GGA-PBEsol run on rhombohedral Ti2NbTa3N6 in R3 finished: B_0 = 324 GPa